With r2SCAN+rVV10, we obtain for interstitial Pd in ordered Mg0.25Cd0.25Zn0.5Se (I-42m, No. 121) a binding energy of one added Pd atom of -1.22 eV, a volume that one added Pd atom takes up of 6.6 Å³ and a change of the cell's net moment with one Pd atom added of 0.00 μB.
With r2SCAN, we obtain for interstitial Pd in ordered Cd0.25Zn0.75Se (P-43m, No. 215) a binding energy of one added Pd atom of -1.35 eV, a volume that one added Pd atom takes up of 9.6 Å³ and a change of the cell's net moment with one Pd atom added of 0.00 μB.